r2SCAN+rVV10//rev-vdW-DF2 run on *CH3CH2CH2 → *CH3CHCH2 + *H over Ir(111) (remark: not checked against measurements) finished: energy of reaction with all species adsorbed separately = -0.43 eV
r2SCAN+rVV10//rev-vdW-DF2 run on dissociation of adsorbed SiCl3F into adsorbed SiCl2F and Cl on the Co/Si-terminated CoSi(100) surface (remark: not checked against measurements; the slab's lower magnetic state isn't used) finished: energy of reaction with all species adsorbed separately = -1.15 eV
r2SCAN+rVV10//rev-vdW-DF2 run on reaction Ti(CH3CH(CH2)CH3)CpCl2* + H* → TiCpCl2* + CH3CH(CH3)CH3* on Al-terminated γ-TiAl(110) (remark: this method puts whole depositions too far uphill; the energy of spin polarization is rev-vdW-DF2's; the slab's lower magnetic state isn't used) finished: energy of reaction with all species adsorbed separately = -0.85 eV
HSE06-D3(BJ)//r2SCAN+rVV10 run on clean Si(001)-(2×1), reaction SiCl2(g) → SiCl2* (addition to dangling bonds; the Si atom bridges the two sites) at the two atoms of one dimer (bare Ge and bare Ge), surface supercell of 2.36 nm² (remark: not checked against measurements) finished: ΔE_rxn from the separated reactants to the product = -2.26 eV
HSE06-D3(BJ)//r2SCAN+rVV10 run on otherwise clean Ge(001)-(2×1) surface, reaction SiH2Cl* → SiHCl* + H* (decomposition of an adsorbed fragment; the group's H moves to a surface Ge atom that is bonded to its site, and its Si atom bonds to a surface Ge atom that is bonded to its site) at neighbouring atoms of two dimers in one row (Ge-SiH2Cl and Ge-Cl), surface supercell of 2.56 nm² (remark: not checked against measurements; a state with two lone dangling bonds may have a lower, spin-polarized form) finished: net energy change on reaction, ΔE = 0.20 eV
r2SCAN+rVV10//rev-vdW-DF2 run on reaction Mo(N(CH3)2)(NH2)* → Mo(N(CH3)2)* + NH2* on Mo/N-terminated β-Mo2N(001) (remark: this method puts whole depositions too far uphill) finished: energy of reaction with all species adsorbed separately = 0.96 eV
r2SCAN+rVV10//rev-vdW-DF2 run on *WI4 → *WI3 + *I on t-WSi2(112) (tetragonal phase, Si-terminated) (remark: this method puts whole depositions too far uphill; the surface itself rearranges) finished: energy of reaction with all species adsorbed separately = -2.02 eV
RPBE//r2SCAN+rVV10 run on α-cristobalite SiO2(101) with 4.9 single Si-OH groups per nm², reaction O-Hf(C5H5)(NMe2)2* + H2 → O-HfH(C5H5)(NMe2)* + HNMe2 (co-reactant's ligand exchange; following O-H* + HfCp(NMe2)3 → O-Hf(C5H5)(NMe2)2* + HNMe2; the grafted Hf is bonded to one O of the surface), surface supercell of 1.63 nm² (remark: not checked against measurements; other bonds change too) finished: reaction energy ΔE, separated reactants → separated products = 0.42 eV, energy of reaction from isolated reactants to adsorbed products, before any product desorbs = 0.50 eV, E_des (product) = -0.08 eV
optB88-vdW//rev-vdW-DF2 run on CH3C(CH2)(O)C(CH2)CH2* + O* → CH3C(CH2)(O)C(CH)CH2* + OH* on Ru(10-11) (remark: not checked against measurements) finished: energy of reaction with all species adsorbed separately = 0.35 eV
r2SCAN+rVV10 run on bare C54-TiSi2(001), reaction pyridine → C5H4N* + H* (by C-H scission), 1.57 nm² cell (remark: not checked against measurements; other bonds change too; the slab has a lower form) finished: reaction energy before product desorption, relative to the separated reactants = -1.63 eV
ωB97M-V//r2SCAN+rVV10 run on amorphous TiO2 surface with an OH density of 4.1 nm⁻², reaction O-H* + HfCl4 → O-HfCl3* + HCl at a full inhibitor layer of pyridine (bound by pyridine + H* → C5H6N*; 1.4 per nm²), supercell area of 1.46 nm² (remark: not checked against measurements; includes a rearrangement of the surface; one patch of a glass that a learned potential made; the reference layer relaxed to a lower form) finished: overall reaction energy, separated reactants to separated products = -0.48 eV
r2SCAN+rVV10 run on Cl-covered Rh(111) (6.0 Cl atoms per nm² on the terrace), etch step *RhCl2 + *Cl → RhCl3(g) (the Rh is an adatom, and takes Cl from the terrace), cell area 0.99 nm² (remark: not checked against measurements; another form of the site takes a further ligand with no barrier; its electronic state is in doubt; r2SCAN+rVV10's magnetism here may be an artefact) finished: surface reaction energy before product desorption = -0.05 eV, energy change to the adsorbed product in its lowest-energy binding mode found = -0.22 eV